Simulation summary

| Compound | Symmetry | Case | Theory | Shortest O-Rh interatomic distance [angstrom] | Distance from O to the nearest ideal Rh lattice site [angstrom] | O jump distance [angstrom] |
|---|---|---|---|---|---|---|
| Rh (metallic rhodium) | Fm-3m | O interstitial migration, at the highest saddle for diffusion in three dimensions, O next to 3 Rh | r²SCAN | 1.89 | 1.58 | 1.65 |